the indium gallium aluminum phosphide In₃Ga₂Al₂P₇ (space group #160) (+2.4% biaxial (101̄0) strain at constant perpendicular cell length) was studied in LDA, where its mean electron effective mass equals 0.09 electron masses. RuFeO3 (space group R3m) was studied in PBE, where its volume equals 12.8 Å³ per atom. Within PBE, the titanium oxide TiO₂ (space group #154) is found to have a calculated band gap of 3.28 eV. Experiment gives TiO2 (phase not stated) a band gap of 3.0 eV (298 K). Within PBEsol, ordered PbZr₀.₅Ti₀.₅O₃ (space group #38) (uniaxial strain ∥ [100]: -2%) is found to have a volume of 13.5 Å³ per atom. Within LDA, SnSiGeO₆ (space group #1) ((010) in-plane biaxial strain of +0.8%) is found to have a mean electron effective mass of 0.47 electron masses. Within optB88-vdW, RuBiO3 (space group R-3) is found to have a largest spin moment on one atom of 0.804 μB. Within rev-vdW-DF2, CrNiAs2Se6 (space group C2) (at 4 GPa) is found to have a longest distance from Ni to its first shell of neighbours of 2.410 Å and a change in volume of -8.036 %. the titanium nitride TiN (space group #194) was studied in PBEsol, where its density of states within about 0.2 eV of the Fermi level equals 0.565 states/eV per atom. Within HSE06@PBE, a free-standing 2D crystal of ordered SnS₁.₅Se₀.₅ (ε_biax = +1% in plane) (remark: doubtful) is found to have an electron affinity of 4.94 eV. Within r2SCAN, ordered CuIn₀.₅Ga₀.₅O₂ (space group #12) (uniaxial strain ∥ [001]: -1%) (remark: doubtful) is found to have a hole mass (harmonic mean over directions) of 2.546 m_e. Within PBE, intermetallic CuCo₃ (space group #187) (applied [11̄00]–[0001] shear of +1.12%) is found to have a net magnetic moment of 1.25 μB per atom. Within PBEsol, rutile SnO₂ (uniaxial strain ∥ [100]: +0.75%) (remark: doubtful) is found to have a lowest optical phonon at the zone centre (negative if imaginary) of 105.3 cm⁻¹. Within PBEsol, ordered Hf₀.₂₅Ti₀.₇₅O₂ (space group #21) ((001) in-plane biaxial strain of -3%) is found to have an energy relative to the unstrained cell of 14.63 meV/atom and a mean in-plane stress, positive in tension of -6.401 GPa. MoHfTe4 (space group P-6m2) (on the lattice of MoReTe4) was studied in LDA, where its calculated band gap equals 0.00 eV. PtGeSeTe (space group #160) was studied in PBEsol, where its density equals 9.471 g/cm³, its mean distance to the nearest neighbour equals 2.689 Å, its lattice constant a equals 3.939 Å, its lattice constant c equals 18.56 Å and its mean distance from the Pt site to its 3 nearest neighbours equals 2.650 Å. ordered Ga₀.₆Al₀.₄P (space group #8) (uniaxial strain ∥ [100]: -1%) was studied in HSE06@PBE, where its calculated band gap equals 2.14 eV. ordered In₀.₅Sc₀.₂₅Al₀.₂₅N (space group #6) was studied in PET-OMat-S (machine-learned potential), where its shear modulus (Hill average) equals 59.85 GPa and its Young's modulus (Hill average) equals 156.6 GPa. cotunnite (PbCl₂) (space group #62) (+1.6% uniaxial deformation along [100], cell otherwise fixed) was studied in HSE06@PBE, where its calculated smallest direct gap equals 4.997 eV. Measurements on unstrained PbCl2 (orthorhombic, Pnma) find a band gap of 4.86 eV (5 K, from n=1 and n=2 excitons, assumed hydrogenic, exciton series). Within PBE+U, the indium vanadium oxide InV₃O₈ (space group #58) is found to have a volume of 13.5 Å³ per atom. Within LDA, cinnabar-type CdTe is found to have an elastic constant C44 of 13.92 GPa, a Poisson's ratio (Hill average) of 0.218, a longitudinal speed of sound in a polycrystal of 2.518 km/s, a transverse speed of sound in a polycrystal of 1.512 km/s and an elastic Debye temperature of 164.0 K. When CdTe (F-43m) is measured, the Poisson's ratio is 0.4. When CdTe (zincblende, F-43m) is measured, the longitudinal speed of sound is 3.35 km/s, the transverse speed of sound is 1.7 km/s (300 K) and the Debye temperature is 160 K (calorimetric, low-temperature limit). Within GLLB-SC, ordered Sn₀.₂₅Si₀.₇₅O₂ (space group #65) (in the SnGe₃O₈ lattice) is found to have a mean electron effective mass of 0.30 electron masses. TiCrRuN3 (space group P3m1) (at 6 GPa) was studied in PET-OMat-S (machine-learned potential), where its volume equals 9.3 Å³ per atom. the scandium lutetium gallium oxide ScLuGa₂O₆ (space group #164) was studied in MACE-MPA-0 (machine-learned potential), where its lowest optical phonon at the zone centre (negative if imaginary) equals 90.94 cm⁻¹. rock-salt LaSb (space group #225) ((001) in-plane biaxial strain of +1%) was studied in PBE, where its lowest optical phonon at the zone centre (negative if imaginary) equals 108.7 cm⁻¹.